{"compound": "Bi2InSbTe6", "space_group": "Pm", "system": "sheet, 2 layers", "method": "DFT-LDA", "remark": "doubtful: the gap is so narrow that the bands may be crossed or inverted", "calculated band gap [eV]": 0.13}
{"compound": "Pd2Ni3", "space_group": "No. 71", "method": "MACE-MPA-0 (machine-learned potential)", "compression modulus [GPa]": 180}
{"compound": "CdZn3O4", "space_group": "Cm", "method": "GGA-PBEsol", "compression modulus [GPa]": 130}
{"compound": "RuVO4", "space_group": "Cmmm", "system": "(100) surface, 13.0 Å film", "method": "GGA-PBEsol", "surface energy [J m⁻²]": 1.09}